First-principles data

[r2SCAN+U] TbRhO3 (Pnma): ρ_calc = 8.97 g/cm3, E_compound − E_competing phases = -57 meV/atom
[DFT (r2SCAN)] CsK2AlO3 (C2/m): ρ_calc = 3.60 g/cm3, E_compound − E_competing phases = 3 meV/atom, E_coh = 4.21 eV per atom
[r2SCAN+U+rVV10] Mg₂Ga₂Ti₂O₉ (P3̄c1), treated as non-magnetic: ρ_calc = 4.70 g/cm3
[r2SCAN+U] Sr₃V₂O₇ (I4/mmm): ρ_calc = 5.29 g/cm3
[DFT (r2SCAN)] cubic magnesium hexafluorozirconate: ρ_calc = 3.00 g/cm3, E_compound − E_competing phases = -2 meV/atom, E_coh = 5.55 eV per atom
[DFT (r2SCAN)] epsilon-tricopper antimonide: ρ_calc = 8.88 g/cm3, E_compound − E_competing phases = 101 meV/atom, E_coh = 3.46 eV per atom, DOS at E_F = 0.26 per eV per atom
[DFT (r2SCAN)] La3YO6 (Ia-3): ρ_calc = 5.70 g/cm3, E_compound − E_competing phases = 23 meV/atom, E_coh = 7.00 eV per atom
[r2SCAN+U] RbFeSi₂O₆ (C2/c): ρ_calc = 4.09 g/cm3, E_compound − E_competing phases = 80 meV/atom
[DFT (r2SCAN)] Mn₅C₂ (C2/c): ρ_calc = 6.85 g/cm3, E_compound − E_competing phases = 79 meV/atom, E_coh = 4.48 eV per atom, DOS at E_F = 0.37 per eV per atom; vs observed: density = 7.36 g/cm³ (X-ray)
[DFT (r2SCAN)] AgGaSeS (Cc): ρ_calc = 5.19 g/cm3, E_compound − E_competing phases = 3 meV/atom, E_coh = 3.38 eV per atom
[DFT (r2SCAN)] Si₃As₄ (P4̄3m): ρ_calc = 4.22 g/cm3, E_compound − E_competing phases = 68 meV/atom, E_coh = 3.69 eV per atom
[DFT (r2SCAN)] 6R-CaGe2 (R-3m): ρ_calc = 4.38 g/cm3, E_compound − E_competing phases = -44 meV/atom, E_coh = 3.84 eV per atom, DOS at E_F = 0.11 per eV per atom